{"compound": "N1 Ta1", "space_group": "P-6m2, No. 187", "system": "(10-10) cleavage with Pt replacing Ta atoms at the fracture plane, WC prototype, Pt coverage 2.95 nm⁻², i.e. 1 Pt per 4 primitive in-plane cells, charge-neutral supercell, cut through an interplanar gap of 1.70 Å, one face N-terminated and the other Ta-terminated", "method": "PBEsol on rescaled r2SCAN geometries", "remark": "not checked against measurements; may be of another magnetic state; the clean faces are a reconstruction, which may need heat to form", "change in the relaxed work of separation per Pt atom (its segregation energy from the crystal to the new surface, negative if it embrittles) [eV]": -1.26, "relative change in the relaxed work of separation (from the pure crystal's) [%]": -14.3, "relaxed work of separation (both faces together) [J/m²]": 3.60}